With DFT (r2SCAN), we obtain for Li8O8SnTi (Amm2) an electron band mass of 0.77 m_e.
With TPSS, we obtain for BrFRb (I4/mmm) a directional harmonic mean hole mass ⟨1/mh*⟩⁻¹ of 2.346 m_e.
With SevenNet-l3i5 (machine-learned potential), we obtain for FeNi (R-3m) a formation enthalpy of -0.04 eV per atom.
Calculations on Fr2LiNaSe2 (P-4m2) (+1.5% strain applied along the [100] axis) with hybrid DFT (HSE06) yield a calculated smallest valence-to-conduction band gap at the same k-point of 2.738 eV, a median ħω of optical transitions of 6.453 eV, an energy relative to the unstrained structure of 0.368 meV per atom and an axial stress under uniaxial loading (tensile positive) of 0.321 GPa.
With DFT (r2SCAN), we obtain for Ba2NiO6Pd (R3) a formation enthalpy of -1.55 eV per atom.
With PBEsol+SOC, we obtain for CoNi4Sn3Y2 (P-4m2) a density of states within about 0.2 eV of the Fermi energy of 0.922 states/eV per atom, a maximum site-projected spin moment of 1.611 μ_B and a max. abs. orbital moment on a single atom of 0.125 μ_B.
Calculations on VSn2PtSe8 (P-3m1) with r²SCAN+SOC yield a density of states within about 0.4 eV of the Fermi energy of 0.296 states/eV per atom, a maximum site-projected spin moment of 1.613 μ_B and a max. abs. orbital moment on a single atom of 0.047 μ_B.
With r²SCAN+rVV10, we obtain for VSn2S3Te2Se (Cm) (on the lattice of TaSn2S3Te2Se) a magnetic moment per atom of 0.11 μ_B/atom.
Calculations on S4SnTa (P-6m2) with r²SCAN+D3(BJ) yield a volume per atom of 21.0 Å³ per atom.
With DFT (r2SCAN), we obtain for Al5Ga2Sb7 (R3m) a formation enthalpy of -0.25 eV per atom.
With hybrid DFT (HSE06), we obtain for Li4N2Ni (Immm) (remark: not the ground state) a volume per atom of 12.4 Å³ per atom.
With DFT (r2SCAN), we obtain for WMoIr2Co4 (Amm2) (remark: doubtful) a volume per atom of 12.7 Å³ per atom.